First-principles data

crystal	symmetry	case	method	E_form [eV/atom]
Ag3Co5	P3m1, No. 156	magnetic ordering: ferromagnetic	GGA-PBEsol	0.29
GaAlMg4O7	P6_3/mmc, No. 194	-	GGA-PBEsol	-2.58